Computed values

[RPBE] single Ru adatom on W(110) with 0.25 ML Ag substituted into the top layer (remark: not checked against measurements; the added element's arrangement is assumed): minimum activation energy for surface diffusion by hopping = 2.073 eV, adatom–surface atom exchange barrier, Eex = 1.309 eV
[r²SCAN+rVV10] unsupported (001) nanosheet comprising 6 cationic layers of m-ZrO2 (P21/c), 2 H2O adsorbed on each surface per 27 Å² cell (remark: this method missed its lab check): surface energy (mean of both faces, relative to the crystal and free H2O at 0 K) = -0.1 J/m², adsorption energy per H2O relative to the bare film (negative if favorable) = -1.573 eV
[TASK] missing silicon atom near the interface of pseudomorphic Si0.75Ge0.25 on Si(001), 4.8 Å into the Si from interface 1, at a site bonded to 4 Si (remark: one site in one model; shallow levels aren't counted): thermodynamically stable charge state for EF at the Si0.75Ge0.25 valence band maximum = 0.00 e, stable defect charge state at EF = EC of Si0.75Ge0.25 = -2 e
[HSE06] beta-Ga2O3 (space group C2/m), interstitial C, net spin 1 μB at charge +3 and 0 μB at charge +2, in a metastable form at charge +3 (remark: one charge is never the lowest (negative U)): offset ΔQ of the potential energy curve minima for charge states +3 and +2 = 5.86 amu^½ Å, maximum atomic displacement between charge states +3 and +2 = 0.79 angstrom
[RPBE on rescaled rev-vdW-DF2 geometries] Ga in place of one Ni atom in the top plane of the Ni-terminated δ-Ni2Si(100) surface, axes b < a < c (remark: the same calculation in rev-vdW-DF2 missed its lab check on pure metals): E_segr from a like site at 4.4 Å depth to this site (negative if exothermic) = -1.59 eV
[HSE06-D3(BJ)//r²SCAN+rVV10] amorphous Al2O3 with 7.2 OH per nm², reaction O-[C4H12NSi]* + MoF6 → O-MoF5* + [C4H12NSi]F at a full inhibitor layer of bis(dimethylamino)dimethylsilane (bound by SiMe2(NMe2)2 + H* → SiC4H12N* + C2H7N; 1.8 per nm²), 1.11 nm² cell (remark: not checked against measurements; its electronic state is in doubt; one patch of a glass that a learned potential made; the slab has a lower form): ΔE, separated reactants → adsorbed products = -1.28 eV
[ωB97M-V/SMD//B3LYP-D4] the aqueous cleavage of the Si-O bond of Si(OH)3-OAl(OH)3⁻ (a cluster model of a silicate of Al) by acid hydrolysis with H3O⁺, 3 further explicit waters, etchant at 1 mol/L, associative path (remark: this method missed its lab check; in ωB97M-V/SMD it lies below a neighboring minimum, so is no barrier from that side; includes the metal's uptake of water; the metal may hold too few waters; forms with a further bridge, which can be much lower, were left out): Gibbs energy of activation for TS1 measured from the separated reactants (Si-O formation and H transfer, 25 °C) = 42.1 kJ/mol, G_rel of the 3rd TS (Si–O bond scission with H transfer, T = 25 °C, zero at isolated reactants) = 48.7 kJ/mol
[transition-state theory on ωB97M-V//PBE0-D3(BJ)] gas-phase reaction AlH2F → AlH + HF (remark: not checked against measurements): log10 of the first-order rate coefficient at the high-pressure limit, in s⁻¹, at 200 °C = -22.6, log10 of the first-order rate coefficient at the high-pressure limit, in s⁻¹, at 300 °C = -16.2, log10 of the first-order rate coefficient at the high-pressure limit, in s⁻¹, at 400 °C = -11.7
[RPBE on r²SCAN+rVV10 geometries] one Ag atom on free-standing monolayer 1H-MoS2 with one S vacancy in the upper face, at 6% biaxial tension (remark: not checked against measurements; from below, a trap on the path costs more to leave): penetration barrier from above, relative to the landing site = 3.16 eV, energy barrier for penetration through the sheet from below, measured from the landing site = 1.86 eV
[RPBE//rev-vdW-DF2] CHCHCHCC* → C2H2* + CHCC* on Si-terminated NbSi2(10-12) (remark: not checked against measurements; the surface itself rearranges): ΔE of reaction with adsorbates at infinite separation = 0.23 eV
[RPBE on rescaled r²SCAN geometries] trigonal Nb2N (space group P-31m, No. 162), bound H–vacancy pair, with the vacancy on the Nb site, (remark: not checked against measurements): log₁₀ cv for 50% H trapping at 100 °C (cv in vacancies per host atom) = -5.1, log₁₀ cv for 50% H trapping at 400 °C (cv in vacancies per host atom) = -3.0, log₁₀ cv for 50% H trapping at 800 °C (cv in vacancies per host atom) = -2.0
[rev-vdW-DF2] CH3CH2CH2CH2 adsorbed on Ru(0001): q_ads (Bader) = -0.23 e, Δφ on adsorption at 1.02 nm² per adsorbate = -0.82 eV, ω_max of the adsorbate (harmonic) = 3015 cm⁻¹
[HSE06 ΔSCF on r²SCAN+rVV10 geometries] (0001) surface of β-Si3N4 with NH2 and NH coverages of 6.0 and 6.0 nm⁻², N atom (in C4H11NSi; bonded to 2 C and Si) of the adsorbed product of the step N-SiH2(NEt2)* + H → N-SiH2(NEtCHMe)* + H2 (earlier: SiH2(NEt2)2 binds at N-H and loses NEt2 as HNEt2), surface coverage 0.67 nm⁻² (remark: not checked against measurements; the product may have lower forms): core-level N 1s binding-energy shift (relative to N bonded to 2 C and Si in gaseous SiH2(NEt2)2) = -0.60 eV
[harmonic transition-state theory on r²SCAN+rVV10//rev-vdW-DF2] reaction Rh(acac)(CO)2* → Rh(acac)(CO)* + CO* on Al/Rh-terminated RhAl(110), acac: acetylacetonate (remark: the same calculation in rev-vdW-DF2 missed its lab check on barriers): log₁₀ of the forward rate constant kf (s⁻¹) at 200 °C = 8.2, log₁₀ of the forward rate constant kf (s⁻¹) at 300 °C = 9.2, log₁₀ of the forward rate constant kf (s⁻¹) at 400 °C = 10.0, log10 of the reverse rate coefficient in s⁻¹ per surface site at 300 °C, for unit coverages of the reacting species = 1.5, log10 of the probability of reaction per surface impingement from the gas at 300 °C = 0.0
[scalar-relativistic ωB97M-V] F–Lu pair (neutral atoms, isolated), lowest state found, referenced to the free atoms (remark: not checked against measurements): interatomic potential at 0.2 Å = 10046.1 eV, interatomic potential at 0.25 Å = 6136.3 eV, interatomic potential at 0.3 Å = 3974.8 eV, interatomic potential at 0.35 Å = 2644.9 eV, interatomic potential at 0.4 Å = 1812.5 eV, interatomic potential at 0.45 Å = 1281.1 eV
[r²SCAN-D4//ωB97X-D3(BJ)] gas-phase DEA reaction FeCl2(CO) + e⁻ → FeCl(CO)⁻ + Cl (remark: not checked against measurements): thermodynamic threshold energy at 0 K = 1.90 eV
[LDA] polar orthorhombic Hf0.5Zr0.5O2 (space group Pca2₁), (111)-oriented film at 0% biaxial strain, single Hf16Zr16O64 special quasirandom structure (remark: not checked against measurements): unit-cell parameter a = 5.197 angstrom, b-axis lattice parameter = 4.998 angstrom, lattice constant c = 5.014 angstrom
[LAK on r²SCAN geometries] InGaZnO4 with an amorphous structure, O vacancy (charge +1; the missing O was bonded to 1 In, 1 Ga and 1 Zn; nearest metals Ga at 1.8 Å, In at 2.1 Å, Zn at 2.7 Å, Zn at 3.0 Å and Ga at 3.4 Å) (remark: not checked against measurements; a learned potential made the glass; this form is never the stable one in HSE06): square root of the second central moment of the full EPR spectrum due to In, Ga and H hyperfine interactions = 250.9 mT, standard deviation of the full EPR spectrum due to In, Ga and H hyperfine splittings excluding the largest-contributing nucleus = 33.4 mT, unpaired-spin participation ratio relative to the cell size (about 170 atoms) = 0.049
[HSE06 (partly with r²SCAN force constants) + T-matrix and Boltzmann transport] wurtzite ZnO, substitutional arsenic impurity at the oxygen site, charge state -1, free-carrier scattering neglected, directionally averaged (remark: the same calculation in r2SCAN missed its lab check on dopants that give free carriers; the defect's scattering is probably a little low): κ_lat(300 K) at a defect concentration of 1×10¹⁷ cm⁻³ = 54.1 W/(m·K), phonon heat conductivity for 1 × 10¹⁸ defects per cubic centimetre at 300 K = 53.2 W/(m·K), phonon contribution to the thermal conductivity at 300 K with 1 × 10¹⁹ defects per cm³ = 47.5 W/(m·K), lattice thermal conductivity at 300 K for a defect concentration of 1 × 10²⁰ cm⁻³ = 30.9 W/(m·K), lattice thermal conductivity κL (300 K, 1e21 defects/cm³) = 12.9 W/(m·K)
[ωB97X-D3(BJ)] transition state of the gas-phase protolysis RhCp(CO)2 + CH3OH → Rh(CH3O)(CO)2 + CpH, on the singlet surface: length of the forming H–C bond = 1.25 angstrom, H–C Mayer bond order (forming bond) = 0.64
[harmonic transition-state theory on RPBE//rev-vdW-DF2] SiH3OH* → SiH3* + OH* on Si-terminated tetragonal WSi2(112): log₁₀ of the forward rate constant kf (s⁻¹) at 200 °C = 7.0, log₁₀ of the forward rate constant kf (s⁻¹) at 300 °C = 7.8, log₁₀ of the forward rate constant kf (s⁻¹) at 400 °C = 8.3, log10 of the reverse rate coefficient in s⁻¹ per surface site at 300 °C, for unit coverages of the reacting species = -3.3, log10 of the probability of reaction per surface impingement from the gas at 300 °C = -9.1
[PBEsol] cubic Rh (space group Fm-3m, No. 225), Ni impurity on the (111) surface, unreconstructed stepped (332) slab, type-B close-packed step edge with a triangular microfacet, terraces 12.3 Å across, terrace-adsorbed Ni in the fcc hollow position, 8.0 Å of step per adatom: height relative to the unrelaxed terrace = 1.72 angstrom, minimum Ni-Rh distance = 2.37 angstrom
[PBEsol at r²SCAN's lattice] baddeleyite-type HfO2, nitrogen interstitial, charge 0, at a 3-fold site of O, C1 symmetry, local vibrational mode: the only one, mainly a stretch of O-N (remark: its lab check passed, but had no case like this): mode frequency (harmonic) = 1007 cm⁻¹
[r²SCAN+rVV10] Mn_5 cluster on monolayer MoS2, most stable of the structures adsorbed flat: minimum Mn–Mn distance within the cluster = 2.62 angstrom, d_min to surface S = 2.34 angstrom, Σq_Bader over the cluster atoms = 2.69 e, cluster-projected net spin moment, Hirshfeld scheme = 4.6 μB, metal–support adhesion energy of the whole cluster, with the free cluster held in its adsorbed shape (positive if bound) = 4.41 eV
[r²SCAN ΔSCF on r²SCAN+rVV10 geometries] gaseous trimethylamine (NMe3), N atom (bonded to 3 C), free molecule: nitrogen 1s ionisation energy referred to the vacuum level and calibrated against one measured line = 404.75 eV, N 1s binding energy shift relative to N bonded to 3 H in gas-phase NH3 = -0.77 eV, initial-state part of BE(N 1s) − BE(1s of N bonded to 3 H in NH3 gas) = 0.46 eV, final-state component ΔE_final of the N 1s shift from N bonded to 3 H in NH3 gas = -1.23 eV
[r²SCAN+rVV10] CoSi2(111) without adsorbates, its outer trilayer consisting of one Co plane between two Si planes, N atom (bonded to H and 2 C, and to Si of the surface) of intact adsorbed HNMe2, surface coverage 0.91 nm⁻²: d(N–H) = 1.02 angstrom, distance from N to its nearest bonded C neighbour = 1.48 angstrom, largest bond length d(N–C) = 1.49 angstrom, N–Si bond length to the surface = 1.98 angstrom, z − z(top heavy atom of the adsorbate-free surface) = 1.9 angstrom
[RPBE//rev-vdW-DF2] reaction Pt(MeCp)(CH3)3* → Pt(MeCp)(CH2)(CH3)2* + H* on Pt(111) (remark: the reactant is unbound in this method, so this means little): forward barrier Ea,fwd, referenced to the adsorbed reactant = 0.78 eV
[PBEsol] Zr2Si (space group I4/mcm), Zr-Si divacancy (remark: the same calculation in r2SCAN missed its lab check on diffusion in compounds; its lowest form is 2 × Si vacancy plus Si on Zr's site): migration energy Em (∥ c) = 1.01 eV, c-axis diffusion activation energy Q, E_f + Em, stoichiometric composition at 300 °C = 6.56 eV
[LDA] 4-layer stack of H-MoTe2 in AbA CaC BcB CbC stacking, stacking sequence read from the bottom up, capital letters denote anions (remark: not checked against measurements; the LDA lacks long-range dispersion): interlayer binding energy per interface = 14.28 meV/Å²
[HSE06 on r²SCAN geometries] Zn-doped GaAs (F-43m, 8.1×10²⁰ cm⁻³, 3.7% of Ga sites substituted), periodic neutral impurities, r2SCAN lattice of the undoped host, spin-orbit coupling neglected (remark: not checked against measurements): VBM position above EF = 0.262 eV, Fermi level position below the conduction band minimum = 1.520 eV
[r²SCAN-D4/SMD//B3LYP-D4 with 12 explicit outer waters] complexation reaction [PdCl2(H2O)2] + Cl⁻ ⇌ [PdCl3(H2O)]⁻ + H2O in aqueous solution (remark: the same calculation in ωB97M-V/SMD missed its lab check; the method's mean absolute error on like measurements is 1.9 log units): binding constant expressed as log10 K at 25 °C = 2.1
[PBEsol] diamond-cubic Ge, substitutional tantalum, -1 charge state with 2 unpaired e⁻ (remark: from a small supercell, whose images affect the defect strongly; the host's gap nearly or wholly closes in this functional; sensitive to a small gap between the defect's levels): direction-independent on-site spring constant k of tantalum = 15.0 eV/Å²